DFT results

Compound  Space group  Case  Theory  Remark  Result
the reaction N2* → 2 N* on Al/Ni-terminated NiAl(110)  -  -  harmonic transition-state theory on optB88-vdW//rev-vdW-DF2  the same calculation in rev-vdW-DF2 missed its lab check on barriers  log10 of the forward rate constant in s⁻¹ at 200 °C -7.4; log10 of the forward rate constant in s⁻¹ at 300 °C -4.1; log10 of the forward rate constant in s⁻¹ at 400 °C -1.7; log10 of the site-normalized backward rate constant in s⁻¹ at unit coverages, 300 °C -9.8; log10 of the reactive uptake coefficient per gas-surface collision at T = 300 °C -18.5
amorphous SiO2 with 4.1 OH per nm²  -  band of the C-H stretch of CH bonded to two C and Hf (5 modes per cell) at the reacting site before the step O-H* + O-Hf(C5H5)(NMe2)2* → (O)2Hf(C5H5)(NMe2)* + HNMe2 (earlier: HfCp(NMe2)3 binds at O-H and loses NMe2 as HNMe2), 1.5 nm² cell  PBEsol  not checked against measurements; one small patch, and a learned potential made the glass; rough, from few k-points  in-plane infrared intensity Ix + Iy per cell 6.3 km/mol
reaction Rh(Cp)* → Rh* + (Cp)* on Rh(211)  -  -  optB88-vdW//rev-vdW-DF2  the same calculation in rev-vdW-DF2 missed its lab check  forward barrier Ea,fwd, referenced to the adsorbed reactant 0.43 eV
bare TiN (100) substrate  -  surface Ti atom (bonded to 5 N, and to Si of the adsorbate; level with the adsorbate-free surface's top heavy atom) beside intact adsorbed SiH2I2, surface coverage 0.86 nm⁻²  RPBE ΔSCF on r2SCAN+rVV10 geometries  its lab check passed, but had no case like this; partly dissociated, with a bond stretched by over 18%  ΔBE(Ti 2p3/2) vs. the substrate peak 0.07 eV
Heusler CuAuZn2  Fm-3m  r2SCAN structure  LAK + Boltzmann transport with a constant mean free path  the same calculation in r2SCAN missed its lab check; the lattice has imaginary phonons at 295 K in one or more functionals  effective carrier density derived from the magnitude of the averaged Hall coefficient at 295 K 12.2 ×10²² cm⁻³; carrier Hall mobility normalised to a mean free path of 1 nm at 295 K 0.632 cm²/(V s)
Cu self-adatom on Cu(111) with 25 at.% Pt in the outermost layer  -  -  transition-state theory on r2SCAN+rVV10  not checked against measurements; the added element's arrangement is assumed  Γ_hop per path in the easiest direction at 25 °C 3.6e+10 s⁻¹; Γ_hop per path in the easiest direction at 100 °C 8.4e+10 s⁻¹
Mo2C  Pbcn  interstitial Co  r2SCAN  not checked against measurements  solution energy of Co relative to bulk Co 3.54 eV
octafluorocyclobutane adsorbed on hydroxylated monoclinic HfO2(-111), with 2.3 terminal OH, 2.3 bridging OH and 2.3 H2O per nm²  -  coverage 0.76 per nm², intact  ωB97M-V//r2SCAN+rVV10  not checked against measurements  adsorbate binding energy Eb (more negative = stronger binding) -0.55 eV
(100) surface of Si0.5Ge0.5 in the 2×1 reconstruction with one H at each end of every dimer  -  etch step (*Si)2SiF2 + HF(g) → (*Si)SiF3 + *SiH (HF breaking the Si-Si back bond; once the site has reacted with 1 HF), reacting Si initially bonded to two F (1.60, 1.61 Å) and two Si (2.34, 2.35 Å), breaking the 2.35 Å bond, cell area 1.22 nm²  rev-vdW-DF2//r2SCAN+rVV10  not checked against measurements; one random arrangement of the alloy  initial-state adsorption energy Ead (negative for binding) -0.27 eV; relative energy of the product (separated reactants = 0) -1.10 eV
clean (110) facet of W  -  MoO2Cl2 adsorbed on a full inhibitor layer of butylphosphonic acid (bound by BuPO3H2 → PC4H10O3* + ½ H2; 5.4 per nm²), in-plane cell area 1.48 nm², pressure of the gas 10 Pa  transition-state theory on optB88-vdW//r2SCAN+rVV10  not checked against measurements; the adsorbed precursor is ionized, so this holds only at about one per cell; with estimated vibrations  log10 of the fractional coverage of physisorbed or chemisorbed intact molecules in equilibrium with the gas at 400 °C, not counting reactions -4.9
gaseous CF3CH=CHF  -  name: (E)-1,3,3,3-tetrafluoropropene  ωB97X-D3(BJ)  -  min. signed Hirshfeld charge on one F atom -0.09 e; most positive stockholder (Hirshfeld) charge of any F atom -0.06 e; minimum Hirshfeld group charge q(CH) -0.04 e; highest sum of Hirshfeld atomic charges within one CH group 0.13 e; net Hirshfeld charge on the carbon atom carrying no hydrogen atoms 0.21 e
reaction of TiCl4 with SiH2Cl2 to form Ti(SiHCl2)Cl3 and HCl in the gas phase  -  -  PW6B95-D3(BJ)//ωB97X-D3(BJ)  not checked against measurements  H(products) − H(reactants) at 298 K 152.8 kJ mol⁻¹
amorphous In-Ga-Zn-O (In:Ga:Zn = 1:3:6)  -  O atom (bonded to 1 In and 3 Zn; 2.87 Å from the defect) at interstitial H (charge +1; as a hydroxyl; nearest metals Ga at 2.4 Å, Zn at 2.6 Å, Zn at 2.7 Å, Zn at 2.8 Å and Ga at 3.2 Å)  LAK on r2SCAN geometries  such values missed their lab check; a learned potential made the glass  ¹⁷O quadrupolar coupling constant C_Q 1.79 MHz
the gas-phase reaction Rh(EtCp)(cod) → Rh(EtCp) + cod  -  cod: 1,5-cyclooctadiene  r2SCAN-D4//PBE0-D3(BJ)  not checked against measurements  DH_298 (bond dissociation enthalpy) 386.1 kJ mol⁻¹
low-density a-InGaZnO4 model with ρ = 4.75 g·cm⁻³  -  O atom (bonded to 1 In, 1 Ga and 2 Zn at 1.85 to 2.20 Å), quenched, defect-free, sample ID 5  LAK on r2SCAN geometries  such values missed their lab check; a learned potential made the glass  ¹⁷O quadrupolar coupling constant C_Q -2.62 MHz
tetragonal (P42/nmc) HfO2 with Y on 12.5% of the cation sites and Ta on 12.5% of the cation sites  -  stress-free, one quasi-random Hf24Y4Ta4O64 cell  HSE06 on r2SCAN+rVV10 geometries  not checked against measurements  calculated bandgap (counting any defect levels) 5.41 eV
CdRuY4  F-43m, cubic  r2SCAN-relaxed structure  PBEsol  -  ρλ at constant λ 61.9 ×10⁻¹⁶ Ω m²
Mo adatom on pseudomorphic 2 ML Pd/Ru(0001)  -  -  transition-state theory on RPBE with r2SCAN+rVV10's prefactor  not checked against measurements; functionals disagree on its spin; the added element's arrangement is assumed; only a scale, as the barrier is under 3 kT  Γ_hop per path in the easiest direction at 25 °C 1.8e+11 s⁻¹; Γ_hop per path in the easiest direction at 100 °C 3e+11 s⁻¹; Γ_hop per path in the easiest direction at 250 °C 5.3e+11 s⁻¹; Γ_hop per path in the easiest direction at 400 °C 7.3e+11 s⁻¹
bare Mo(110)  -  reaction [C4H10O3P]* + Mo(cht)(CO)3 → [C4H10O3P]Mo(cht)(CO)2* + CO (Mo(cht)(CO)3 = tricarbonyl(cycloheptatriene)molybdenum) at a full inhibitor layer of butylphosphonic acid (bound by BuPO3H2 → PC4H10O3* + ½ H2; 5.9 per nm²), less one molecule per cell,, 1.54 nm² cell  r2SCAN+rVV10  not checked against measurements; a structure isn't fully relaxed; from a constrained structure, not a true saddle; the reference layer relaxed to a lower form  ETS relative to the separated reactants 4.41 eV; transition-state energy relative to the adsorbed state 4.99 eV
AlH3* on Al/Co-terminated CoAl(110)  -  -  RPBE//rev-vdW-DF2  the same calculation in rev-vdW-DF2 missed its lab check on binding energies  harmonic ΔG_ads at 200 °C, 10 Pa -1.95 eV; harmonic ΔG_ads at 300 °C, 10 Pa -1.72 eV; harmonic ΔG_ads at 400 °C, 10 Pa -1.50 eV
CuCl2(001)  -  ligand transfer Cl* + Zn(C2H5)2 → C2H5* + ZnCl(C2H5), which hands C2H5 to a top Cu atom (originally bonded to 4 Cl), A = 1.67 nm² per surface cell  HSE06-D3(BJ)//r2SCAN+rVV10  not checked against measurements; a lower magnetic state may exist; its electronic state is in doubt  binding energy of the reactant on the surface before reaction (negative if bound) -0.03 eV; reaction energy before product desorption, relative to the separated reactants -0.20 eV
WC (tungsten carbide)  P-6m2, hexagonal  structure type WC, tensile axis ∥ [10-10], other σij = 0  r2SCAN  -  [-12-10] lateral strain at a longitudinal tensile strain of 15% -2.6 %; [-12-10] lateral strain at a longitudinal tensile strain of 17.5% -2.8 %; [-12-10] lateral strain at a longitudinal tensile strain of 20% -3.1 %; [-12-10] lateral strain at a longitudinal tensile strain of 22.5% -3.2 %; [-12-10] lateral strain at a longitudinal tensile strain of 25% -3.3 %; [-12-10] lateral strain at a longitudinal tensile strain of 27.5% -3.4 %
1T-HfS2  P-3m1  In on Hf's site  HSE06  a further charge may be stable; not checked against measurements  most positive stable charge 0.00 e; lower limit of the stable charge states -1 e
Ir (iridium)  Fm-3m, cubic  freestanding 1.16 nm thick membrane with (100) surface orientation, made, slab of 6 atomic layers, ordered O adlayer (6.7 atoms/nm²) on the top surface, 300 K, transport along [001]  PBEsol + non-self-consistent spin-orbit coupling on rescaled r2SCAN geometries  not checked against measurements  Sharvin conductance per unit width with EF shifted by -0.2 eV 18.4 G₀/nm; Sharvin conductance per unit width with EF shifted by -0.1 eV 17.9 G₀/nm; Sharvin conductance per unit width with EF shifted by +0.1 eV 17.6 G₀/nm; Sharvin conductance per unit width with EF shifted by +0.2 eV 18.3 G₀/nm